r2SCAN meta-GGA gives B2 CoTi(110) surface (film thickness 16.9 Å) (remark: doubtful) a WF of 4.15 eV.
DFT (PBE) gives Fe1 Pd1 V2 (space group P4/mmm, tetragonal) (remark: without LO-TO splitting) a maximum zone-center phonon frequency (no LO-TO splitting) of 297 cm^-1.
DFT (PBE) gives Cd1 Ti1(100) surface (space group P4/nmm, tetragonal) (film thickness 10.0 Å) a surface energy of 1.47 J m-2.
DFT (PBEsol) predicts that Ga2 In1 O6 Sc1(10-10) surface (space group P-3m1, trigonal) (film thickness 8.6 Å) has a mean nearest-neighbor separation of 1.950 Å, a slab thickness d between the centres of the outermost atoms of 7.991 Å and a separation of the closest pair of atoms of 1.814 Å.
Experimentally, bulk Sn (α) has a band gap of 0.0 eV (300 K, direct). r2SCAN meta-GGA gives lonsdaleite-type elemental tin(10-10) surface (H-passivated thin film, t = 8.0 Å) a computed energy gap of 0.95 eV.
DFT (PBEsol) predicts that F_O (next to 1 Hf and 2 W) in Hf1 O8 Ti1 W2 (space group Cmmm, orthorhombic) (1-in-16 replacement) has a DOS within ~0.4 eV of EF of 0.379 states/eV per atom.
DFT (PBE) predicts that a (0001)-oriented surface of lutecium (Lu) (space group P6₃/mmc, hexagonal) (film thickness 16.4 Å) has a surface energy of 1.16 J m-2.
DFT (PBEsol) gives a neutral Ir vacancy in Mo6IrPt (space group Pm-3) (32-atom cell) a DOS within ~0.4 eV of EF of 0.982 states/eV per atom.
WC gives orthorhombic iridium monosilicide a computed energy gap of 0.00 eV.
Experiment gives bulk CdS (cubic, F-43m) a band gap of 2.48 eV. HSE06 hybrid DFT gives a (110)-oriented surface of hawleyite (cadmium(II) sulfide) (film thickness 12.4 Å) a computed lowest direct band-gap energy E_dir of 2.580 eV.
DFT (PBEsol) gives Al1 Ga1 O3 (space group R3c, rhombohedral) an elastic modulus C44 of 109.2 GPa, a Poisson's ratio (Voigt–Reuss–Hill average) of 0.273, a vL (polycrystal) of 8.642 km/s, a polycrystalline shear wave velocity of 4.830 km/s and a θD from elastic constants of 766.4 K.
DFT-LDA predicts that a (110)-oriented surface of zircon (ZrSiO₄) (film thickness 7.0 Å) has a mean nearest-neighbor separation of 1.717 Å, a slab thickness d between the centres of the outermost atoms of 6.481 Å and a separation of the closest pair of atoms of 1.629 Å.
SevenNet-0 (machine-learned potential) gives Se substituting for S (next to 3 Re) in SnReS4 (space group P-6m2) (1 in 16) (remark: doubtful: it includes the strain energy of another functional's geometry) a ΔE_sub of -0.15 eV.
DFT (PBEsol) predicts that P_Ge in Ge1 Si5 (space group P-1, triclinic) (1-in-4 replacement) (remark: doubtful) has a ΔE_sub of 0.10 eV.
MS2 predicts that C2 Ge1 Re4 Si1 Y2 (space group Amm2, orthorhombic) (remark: doubtful: it includes the strain energy of another functional's geometry) has a ΔEf of -0.32 eV per atom.
DFT (PBEsol) predicts that Ni2 Si2 Y1(100) surface (space group I4/mmm, tetragonal) (film thickness 3.9 Å) has a DOS within ~0.2 eV of EF of 0.774 states/eV per atom.